HSE06 on r2SCAN geometries gives a Zn atom (with a share of the trapped electrons; neighbours O at 1.99, 2.12 and 2.15 Å; nearest metal Zn at 2.50 Å; 1.81 Å from the defect) at an O vacancy holding one H (charge -1; as H on metal; the missing O was bonded to 1 In, 1 Ga and 2 Zn; nearest metals Zn at 1.7 Å, Zn at 1.8 Å, Ga at 1.8 Å, In at 2.6 Å and Zn at 3.3 Å) in amorphous InGaZnO4 cooled from the melt at 270 K/ps (remark: such values missed their lab check; a learned potential made the glass; it may ionize in a larger cell; metals trap two of the electrons, and in HSE06 such forms are almost never as stable as charge +1) a quadrupole coupling C_Q of ⁶⁷Zn of -17.8 MHz and a field-gradient asymmetry η of 0.72.
DFT-r2SCAN predicts that a Zn atom (bonded to 4 O at 1.95 to 2.04 Å) (the higher in coupling of 2 such) in amorphous In-Zn mixed oxide with a molar In-to-Zn ratio of 1:3 (defect-free, quenched sample 1) (remark: such values missed their lab check; a learned potential made the glass) has a quadrupole coupling C_Q of ⁶⁷Zn of 45.5 MHz and a field-gradient asymmetry η of 0.33.
DFT-r2SCAN gives a Zn atom (bonded to 4 O; to 5 O without the defect; 2.23 Å from the defect) at interstitial H (charge +1; as a hydroxyl; nearest metals Zn at 2.2 Å, Zn at 2.4 Å, Zn at 2.5 Å, Ga at 2.5 Å and In at 2.7 Å) in amorphous In-Ga-Zn oxide (In:Ga:Zn = 1:1:2) (remark: such values missed their lab check; a learned potential made the glass; the sign means little, as η is near 1) a quadrupole coupling C_Q of ⁶⁷Zn of -23.0 MHz and a field-gradient asymmetry η of 0.96.
LAK on r2SCAN geometries gives a Zn atom (bonded to 5 O; 2.77 Å from the defect) at interstitial H (charge +1; as a hydroxyl; nearest metals Zn at 2.4 Å, Zn at 2.4 Å, In at 2.5 Å, Zn at 2.8 Å and In at 2.9 Å) in amorphous In-Ga-Zn-O (In:Ga:Zn = 5:1:6) (remark: such values missed their lab check; a learned potential made the glass) a quadrupole coupling C_Q of ⁶⁷Zn of 22.7 MHz.
HSE06 on r2SCAN geometries gives a Zn atom (bonded to 4 O; 2.76 Å from the defect) at an O vacancy (charge +2; the missing O was bonded to 1 In, 1 Ga and 2 Zn; nearest metals Zn at 1.9 Å, In at 2.4 Å, Zn at 2.8 Å, Ga at 2.8 Å and Ga at 3.6 Å) in amorphous In-Ga-Zn oxide (In:Ga:Zn = 2:1:1) (remark: such values missed their lab check; a learned potential made the glass; includes a lasting rearrangement of the glass) a quadrupole coupling C_Q of ⁶⁷Zn of 27.1 MHz.
HSE06 on r2SCAN geometries predicts that a Zn atom (bonded to 4 O; 3.22 Å from the defect) at an O vacancy (charge 0; the missing O was bonded to 1 Ga and 2 Zn; nearest metals Ga at 1.6 Å, Zn at 1.6 Å, Zn at 1.7 Å, Zn at 3.2 Å and Ga at 3.3 Å) in amorphous Ga-Zn mixed oxide with a molar Ga-to-Zn ratio of 1:5 (remark: such values missed their lab check; a learned potential made the glass) has a quadrupole coupling C_Q of ⁶⁷Zn of 28.5 MHz.
LAK on r2SCAN geometries predicts that a Zn atom (bonded to 5 O; 3.67 Å from the defect) at an O vacancy holding one H (charge +1; as H on metal; the missing O was bonded to 2 Ga and 1 Zn; nearest metals Zn at 1.9 Å, Ga at 1.9 Å, Ga at 1.9 Å, Ga at 3.2 Å and Ga at 3.4 Å) in amorphous In-Ga-Zn-O (In:Ga:Zn = 1:1:4) (remark: such values missed their lab check; a learned potential made the glass) has a quadrupole coupling C_Q of ⁶⁷Zn of -3.6 MHz.
LAK on r2SCAN geometries predicts that a Zn atom (bonded to 4 O; to 5 O without the defect; 3.91 Å from the defect) at interstitial H (charge -1; as a hydroxyl; nearest metals Zn at 2.4 Å, Zn at 2.4 Å, In at 2.6 Å, Zn at 2.7 Å and Zn at 2.7 Å) in amorphous In-Ga-Zn-O (In:Ga:Zn = 1:3:6) (remark: such values missed their lab check; a learned potential made the glass; metals trap two of the electrons, and in HSE06 such forms are almost never as stable as charge +1) has a quadrupole coupling C_Q of ⁶⁷Zn of 18.5 MHz.
HSE06 on r2SCAN geometries gives a Zn atom (neighbours O at 1.94, 1.96 and 2.00 Å; H at 1.68 Å; nearest metal Zn at 3.06 Å; 1.68 Å from the defect) at an O vacancy holding one H (charge +1; as H on metal; the missing O was bonded to 3 In and 1 Zn; nearest metals Zn at 1.7 Å, In at 2.2 Å, In at 2.5 Å, In at 2.6 Å and In at 3.4 Å) in amorphous In-Ga-Zn-O (In:Ga:Zn = 3:1:2) (remark: such values missed their lab check; a learned potential made the glass; includes a lasting rearrangement of the glass) a quadrupole coupling C_Q of ⁶⁷Zn of 15.6 MHz and a field-gradient asymmetry η of 0.85.